Formula & Case & Functional & Remark & Binding energy of the Mo 3d5/2 photoemission line (zero at the Fermi level, calibrated using one measured line) [eV] & Mo 3d5/2 relative binding energy (substrate line set to zero) [eV] & Initial-state contribution to the Mo 3d5/2 core-level shift relative to the substrate peak [eV] & Final-state component of the Mo 3d5/2 CLS (referenced to the substrate line) [eV] \\
\hline
bare Mo(110) & surface Mo atom (bonded to 10 Mo, and to 2 C of the adsorbate; level with the adsorbate-free surface's top heavy atom) beside intact adsorbed CoCp2, coverage 0.89 per nm² & r2SCAN ΔSCF on r2SCAN+rVV10 geometries & its lab check passed, but had no case like this; partly dissociated, with a bond stretched by over 18% & 227.77 & -0.12 & -0.02 & -0.10 \\